Computed values

* orthorhombic ordered Sn₀.₅Ge₀.₅O₂ (space group Cmmm, orthorhombic): RPBE computed band gap 0.48 eV
* GeBiSbTe4, sheet: DFT-HSE06 computed band gap 0.61 eV